Relaxed structures from a DFT study of these cases, among others:
- the reaction Zn(acac)* + F* + Hacac(g) → Zn(acac)2* + HF(g) at a top Zn atom (originally bonded to 5 F) on ZnF2(101)
- the reaction Zn(acac)2* → Zn vacancy + Zn(acac)2(g) at a top Zn atom (originally bonded to 5 F) on ZnF2(101)
- the reaction Zn* + 2 F* → Zn vacancy + ZnF2(g) at a top Zn atom (originally bonded to 5 F) on ZnF2(101)
- the reaction Zn* + 2 F* + 2 Hacac(g) → Zn vacancy + Zn(acac)2(g) + 2 HF(g) at a top Zn atom (originally bonded to 5 F) on ZnF2(101)
- the etch reaction ZnF2(s) + 2 Hacac(g) → Zn(acac)2(g) + 2 HF(g) of bulk ZnF2 (P42/mnm)
- the reaction Zn(acac)* + F* + Sn(acac)2(g) → Zn(acac)2* + SnF(acac)(g) at a top Zn atom (originally bonded to 5 F) on ZnF2(101)
- the reaction Zn* + 2 F* + 2 Sn(acac)2(g) → Zn vacancy + Zn(acac)2(g) + 2 SnF(acac)(g) at a top Zn atom (originally bonded to 5 F) on ZnF2(101)
- a top Zn atom (originally bonded to 5 F) carrying 1 acac (the surface has 1 F fewer) on ZnF2(101)

They can include metastable forms and reference structures, such as a clean host or a free molecule. Learned potentials proposed many of the starting structures, and made any amorphous part.

A slab (C10F78H14O4Zn40), relaxed in r2SCAN+rVV10 with the first 20 atoms held:
146
Lattice="10.9191 0 0 -1.7842 12.0526 0 0 0 30" pbc="T T F"
F 0.823 0.425 6
F 6.703 0.678 6
F 4.835 2.836 6.001
F -0.206 3.088 6.001
F 8.846 5.247 6
F 3.805 5.499 6
F 1.936 7.656 6.001
F 7.816 7.91 6.001
F 5.948 10.068 6
F 0.908 10.32 6
Zn 4.981 1.09 6.784
Zn 1.267 2.139 6.784
Zn 8.992 3.501 6.785
Zn 5.278 4.55 6.784
Zn 2.083 5.91 6.784
Zn 9.289 6.961 6.784
Zn 6.094 8.322 6.785
Zn 2.38 9.37 6.784
Zn -0.814 10.732 6.784
Zn 6.392 11.782 6.784
F 3.06 1.215 7.436
F 8.973 1.48 7.42
F 7.072 3.62 7.43
F 2.066 3.89 7.432
F 0.16 6.036 7.414
F 6.071 6.301 7.416
F 4.173 8.445 7.429
F -0.834 8.72 7.43
F 8.187 10.856 7.429
F 3.16 11.125 7.441
F 5.702 1.31 8.635
F 0.727 1.615 8.645
F 9.714 3.733 8.635
F 4.741 4.018 8.637
F 2.805 6.135 8.64
F 8.74 6.43 8.632
F 6.812 8.539 8.636
F 1.844 8.845 8.638
F -0.078 10.978 8.637
F 5.838 11.231 8.624
Zn 2.395 0.668 9.323
Zn 9.77 1.81 9.294
Zn 6.397 3.057 9.31
Zn 2.88 4.213 9.321
Zn -0.503 5.496 9.283
Zn 6.862 6.616 9.293
Zn 3.51 7.888 9.308
Zn -0.025 9.071 9.313
Zn 7.51 10.294 9.297
Zn 3.96 11.443 9.312
F 1.051 4.466 10.047
F 7.962 2.049 10.069
F 3.047 2.363 10.106
F 7.026 4.773 10.084
F 5.056 6.853 10.074
F 0.133 7.211 10.064
F 9.075 9.288 10.068
F 4.115 9.6 10.104
F 8.123 12.013 10.086
F 2.177 11.755 10.157
F 9.643 5.001 11.124
F 7.666 7.061 11.145
F 6.744 9.771 11.132
F 4.815 11.873 11.121
F 1.605 0.185 11.173
F 10.526 2.251 11.162
F 5.643 2.527 11.155
F 3.682 4.623 11.174
F 2.744 7.372 11.154
F 0.807 9.526 11.154
Zn 10.669 0.391 11.94
Zn 7.236 1.53 11.919
Zn 0.282 3.98 11.866
Zn 7.834 5.22 11.927
Zn 4.299 6.338 11.929
Zn 0.937 7.665 11.899
Zn 8.292 8.764 11.913
Zn 4.958 10.058 11.947
Zn 3.862 2.736 11.981
Zn 1.382 11.28 11.996
F 1.948 3.027 12.55
F 7.909 3.311 12.589
F 5.983 5.45 12.648
F 0.97 5.734 12.569
F -0.927 7.869 12.592
F 4.965 8.114 12.581
F 8.964 10.511 12.578
F 8.833 0.57 12.717
F 3.087 10.334 12.665
F 3.826 0.905 12.89
F 6.451 1.008 13.677
F 0.598 0.714 13.751
F 4.581 3.213 13.803
F -0.348 3.476 13.753
F 8.707 5.569 13.771
F 3.615 5.852 13.812
F 1.727 7.953 13.792
F 7.649 8.187 13.803
F 5.778 10.307 13.793
F 0.646 10.552 13.759
Zn 1.352 2.512 14.345
Zn 8.655 3.556 14.422
Zn 1.709 5.923 14.405
Zn 9.467 7.303 14.432
Zn 5.724 8.316 14.412
Zn 2.509 9.664 14.409
Zn -1.242 10.729 14.414
Zn 5.41 4.859 14.494
Zn 8.19 0.083 14.636
Zn 4.818 1.194 14.795
F 8.944 1.868 15.24
F 1.852 4.197 15.234
F 4.013 8.785 15.233
F 7.003 4.069 15.262
F 0.03 6.386 15.264
F 5.802 6.598 15.286
F -1.081 9.005 15.284
F 8.05 11.244 15.289
O 2.61 1.43 15.397
O 2.469 11.33 15.523
O 6.813 0.177 16.073
O 4.997 2.402 16.313
H 0.153 1.492 16.502
C 2.239 1.078 16.567
C 2.003 11.216 16.726
C 1.022 1.74 17.131
H 1.154 2.826 17.1
H 1.894 9.121 17.08
C 2.886 0.064 17.285
C 7.104 0.491 17.277
C 5.586 2.468 17.431
H 3.473 9.827 17.381
H 7.332 11.865 17.389
C 2.403 9.999 17.495
H 5.799 4.547 17.722
H 6.148 10.684 17.891
C 6.4 11.746 17.948
C 6.489 1.535 17.97
H 0.801 1.421 18.147
C 5.287 3.715 18.216
H 4.217 3.924 18.179
H 0.763 11.919 18.291
H 2.128 10.077 18.545
H 6.838 1.726 18.975
H 6.552 12.033 18.987
H 5.626 3.66 19.248

A slab (C10F78H14O4Zn40), relaxed in r2SCAN+rVV10 with the first 20 atoms held:
146
Lattice="10.9191 0 0 -1.7842 12.0526 0 0 0 30" pbc="T T F"
F 0.823 0.425 6
F 6.703 0.678 6
F 4.835 2.836 6.001
F -0.206 3.088 6.001
F 8.846 5.247 6
F 3.805 5.499 6
F 1.936 7.656 6.001
F 7.816 7.91 6.001
F 5.948 10.068 6
F 0.908 10.32 6
Zn 4.981 1.09 6.784
Zn 1.267 2.139 6.784
Zn 8.992 3.501 6.785
Zn 5.278 4.55 6.784
Zn 2.083 5.91 6.784
Zn 9.289 6.961 6.784
Zn 6.094 8.322 6.785
Zn 2.38 9.37 6.784
Zn -0.814 10.732 6.784
Zn 6.392 11.782 6.784
F 3.062 1.218 7.44
F 8.972 1.48 7.42
F 7.07 3.622 7.432
F 2.063 3.888 7.438
F 0.161 6.038 7.414
F 6.069 6.301 7.417
F 4.174 8.444 7.428
F -0.836 8.723 7.429
F 8.187 10.859 7.429
F 3.158 11.126 7.441
F 5.699 1.313 8.636
F 0.728 1.615 8.646
F 9.717 3.733 8.634
F 4.734 4.017 8.637
F 2.807 6.126 8.641
F 8.74 6.428 8.632
F 6.819 8.537 8.631
F 1.844 8.837 8.633
F -0.07 10.982 8.634
F 5.834 11.228 8.621
Zn 2.399 0.674 9.329
Zn 9.768 1.812 9.293
Zn 6.386 3.063 9.313
Zn 2.877 4.202 9.335
Zn -0.5 5.495 9.283
Zn 6.863 6.618 9.294
Zn 3.508 7.88 9.302
Zn -0.022 9.076 9.31
Zn 7.512 10.297 9.292
Zn 3.956 11.445 9.31
F 7.955 2.056 10.063
F 3.045 2.361 10.132
F 1.051 4.471 10.057
F 7.022 4.777 10.085
F 5.058 6.857 10.075
F 0.127 7.213 10.061
F 9.083 9.298 10.069
F 4.104 9.597 10.1
F 8.118 12.017 10.086
F 2.178 11.76 10.165
F 9.642 5.009 11.126
F 7.67 7.065 11.148
F 2.739 7.36 11.147
F 0.823 9.521 11.145
F 6.743 9.754 11.112
F 4.821 11.872 11.11
F 1.602 0.178 11.172
F 10.527 2.256 11.16
F 5.629 2.537 11.163
F 3.685 4.615 11.19
Zn 10.671 0.395 11.938
Zn 7.23 1.538 11.906
Zn 0.272 3.984 11.875
Zn 7.833 5.224 11.93
Zn 4.297 6.336 11.926
Zn 0.935 7.662 11.893
Zn 8.302 8.77 11.908
Zn 4.957 10.052 11.925
Zn 3.866 2.737 12.03
Zn 1.378 11.28 12.004
F 1.944 3.042 12.562
F 7.913 3.319 12.576
F 5.977 5.441 12.645
F 0.958 5.737 12.58
F -0.921 7.874 12.598
F 4.944 8.113 12.586
F 8.939 10.518 12.592
F 8.829 0.582 12.706
F 3.095 10.35 12.676
F 3.811 0.898 12.93
F 6.426 1.05 13.646
F 0.589 0.725 13.747
F 5.819 10.295 13.742
F 0.614 10.527 13.724
F -0.37 3.474 13.763
F 8.695 5.567 13.789
F 3.615 5.85 13.816
F 1.752 7.948 13.788
F 7.663 8.185 13.798
F 4.549 3.199 13.887
Zn 1.342 2.536 14.354
Zn 8.621 3.554 14.425
Zn 1.707 5.933 14.413
Zn 9.462 7.31 14.436
Zn 5.745 8.33 14.4
Zn 2.532 9.643 14.406
Zn -1.245 10.745 14.425
Zn 5.4 4.874 14.494
Zn 8.193 0.08 14.602
Zn 4.825 1.131 14.833
F 8.883 1.859 15.239
F 6.957 4.035 15.26
F 1.833 4.22 15.251
F 0.036 6.425 15.277
F 5.812 6.615 15.27
F 4.062 8.831 15.259
F -1.091 9.015 15.299
F 8.047 11.26 15.302
O 2.554 1.446 15.432
O 2.331 11.253 15.559
O 6.709 0.029 15.905
H -0.025 1.494 16.391
C 2.048 1.016 16.524
O 4.975 2.152 16.482
C 1.651 11.031 16.633
H 1.143 8.974 16.651
C 0.831 1.713 17.048
H 0.996 2.794 17.041
H 2.803 9.315 17.192
C 1.771 9.665 17.235
C 0.747 11.935 17.184
C 4.988 11.942 17.173
H 5.509 9.899 17.334
H 6.888 10.985 17.29
C 5.285 1.819 17.663
C 5.882 10.861 17.7
C 6.046 0.698 18.047
H 0.56 1.387 18.05
H 0.259 11.645 18.103
H 1.401 9.639 18.258
H 3.738 2.961 18.581
H 5.323 3.715 18.604
C 4.801 2.763 18.729
H 5.922 10.842 18.788
H 6.168 0.525 19.107
H 4.977 2.391 19.736

A slab (C10F78H14O4Zn40), relaxed in r2SCAN+rVV10 with the first 20 atoms held:
146
Lattice="10.9191 0 0 -1.7842 12.0526 0 0 0 30" pbc="T T F"
F 0.823 0.425 6
F 6.703 0.678 6
F 4.835 2.836 6.001
F -0.206 3.088 6.001
F 8.846 5.247 6
F 3.805 5.499 6
F 1.936 7.656 6.001
F 7.816 7.91 6.001
F 5.948 10.068 6
F 0.908 10.32 6
Zn 4.981 1.09 6.784
Zn 1.267 2.139 6.784
Zn 8.992 3.501 6.785
Zn 5.278 4.55 6.784
Zn 2.083 5.91 6.784
Zn 9.289 6.961 6.784
Zn 6.094 8.322 6.785
Zn 2.38 9.37 6.784
Zn -0.814 10.732 6.784
Zn 6.392 11.782 6.784
F 3.062 1.203 7.422
F 8.968 1.482 7.418
F 7.076 3.627 7.417
F 2.063 3.897 7.416
F 0.16 6.043 7.428
F 6.067 6.303 7.424
F -0.839 8.717 7.441
F 8.183 10.853 7.43
F 4.179 8.455 7.452
F 3.162 11.12 7.452
F 5.728 1.302 8.618
F 0.731 1.591 8.629
F 9.718 3.736 8.631
F 4.745 4.011 8.628
F 2.819 6.16 8.627
F 8.73 6.429 8.633
F 6.813 8.543 8.639
F 1.842 8.841 8.645
F -0.077 10.956 8.641
F 5.841 11.238 8.642
Zn 2.403 0.637 9.302
Zn 9.778 1.812 9.287
Zn 6.432 3.062 9.275
Zn 2.876 4.253 9.285
Zn -0.518 5.507 9.299
Zn 6.852 6.623 9.306
Zn 3.513 7.901 9.34
Zn -0.029 9.052 9.33
Zn 7.506 10.289 9.312
Zn 3.975 11.45 9.33
F 2.999 2.379 10.03
F 1.056 4.493 10.042
F 7.978 2.048 10.069
F 7.003 4.78 10.104
F 5.063 6.874 10.11
F 0.13 7.211 10.102
F 9.076 9.303 10.102
F 8.168 12.006 10.056
F 4.088 9.618 10.157
F 2.189 11.756 10.156
F -0.32 2.253 11.124
F 5.63 2.48 11.052
F 3.684 4.654 11.13
F 9.626 4.978 11.124
F 7.676 7.077 11.143
F 1.662 0.163 11.181
F 2.756 7.349 11.175
F 0.824 9.52 11.175
F 6.718 9.791 11.155
F 4.764 11.883 11.197
Zn 3.824 2.75 11.826
Zn 10.747 0.386 11.885
Zn 7.183 1.567 11.92
Zn 0.291 3.988 11.859
Zn 7.812 5.245 11.946
Zn 0.959 7.668 11.95
Zn 8.268 8.783 11.941
Zn 4.314 6.329 11.986
Zn 4.912 10.056 12.014
Zn 1.441 11.227 12.018
F 8.882 0.649 12.559
F 1.966 3.023 12.558
F 7.878 3.324 12.586
F 0.951 5.72 12.592
F -0.93 7.91 12.612
F 4.966 8.126 12.624
F 8.939 10.538 12.626
F 3.848 0.928 12.787
F 6.002 5.512 12.752
F 3.065 10.307 12.821
F 4.805 3.204 13.481
F -0.362 3.422 13.734
F 8.746 5.575 13.744
F 0.553 0.737 13.765
F 6.601 1.089 13.827
F 3.608 5.778 13.848
F 1.758 7.939 13.8
F 7.598 8.164 13.801
F 5.833 10.419 13.795
F 0.665 10.686 13.841
Zn 1.35 2.469 14.345
Zn 8.387 0.102 14.401
Zn 8.693 3.54 14.396
Zn 1.71 5.932 14.43
Zn 9.481 7.288 14.437
Zn 5.726 8.254 14.455
Zn -1.218 10.732 14.456
Zn 4.699 1.455 14.575
Zn 5.425 4.777 14.62
Zn 2.429 9.734 14.652
F 8.875 1.803 15.232
F 1.806 4.149 15.226
F 7.136 4.086 15.317
F 0.023 6.354 15.281
F 4.13 8.907 15.258
F -1.196 8.993 15.282
F 8.049 11.254 15.329
O 2.724 1.451 15.365
F 5.758 6.549 15.375
O 3.087 11.693 15.497
O 4.705 3.175 15.898
O 1.544 9.476 16.377
H 6.513 1.385 16.468
H 0.56 0.711 16.674
C 2.583 1.417 16.66
C 3.567 11.613 16.696
H 5.652 11.975 16.818
H 0.014 11.526 16.886
C 6.504 0.458 17.044
C 4.226 3.19 17.072
C 1.518 0.497 17.162
C 3.328 2.202 17.525
H 4.193 5.248 17.528
C 2.107 9.747 17.475
C 3.106 10.723 17.658
C 4.623 4.333 17.948
H 5.707 4.458 17.914
H 6.533 0.692 18.108
H 1.389 0.548 18.241
H 2.025 7.917 18.539
H 3.085 2.169 18.578
H 0.561 8.872 18.641
H 3.563 10.785 18.637
C 1.65 8.937 18.655
H 4.278 4.218 18.973
H 1.995 9.337 19.606
